Calculations on the step HI* + O* → OH* + I* on the (111) facet of Cu with r2SCAN+rVV10//rev-vdW-DF2 (remark: the same calculation in rev-vdW-DF2 missed its lab check; probably too high; no saddle, as the path falls straight to the products; the top lies below the separated reactants or products) yield an E_max(proposed path) − ΣE(separately adsorbed reactants) of -0.13 eV.

Calculations on the reaction ScBr3* + SiH3* → ScBr2* + SiH3Br* on Sc/Si-terminated ScSi(010) (axes c < a < b) with RPBE//rev-vdW-DF2 (remark: no saddle, and the path may rise further) yield an E_max(proposed path) − ΣE(separately adsorbed reactants) of 2.14 eV.

Calculations on the reaction Ni(tmeda)Cl* + AlH(CH3)2Cl* → NiH(tmeda)Cl* + Al(CH3)2Cl* on Al-terminated NiAl(100) (tmeda: tetramethylethylenediamine) with rev-vdW-DF2 (remark: this method missed its lab check; a bond is so stretched that an adsorbate may be little more than its pieces; the barrier may be far too high, as the path may not begin at the reactant's lowest pose; no saddle, as the path falls straight to the products) yield an E_max(proposed path) − ΣE(separately adsorbed reactants) of 0.44 eV.

Calculations on the reaction Mo(NH2)I2* + H* → Mo(NH2)I* + HI* on Mo/N-terminated β-Mo2N(001) with r2SCAN+rVV10//rev-vdW-DF2 (remark: the same calculation in rev-vdW-DF2 missed its lab check; the program warned about an electronic state; no saddle, and the path may rise further; the top lies below the separated reactants or products) yield an E_max(proposed path) − ΣE(separately adsorbed reactants) of 1.99 eV.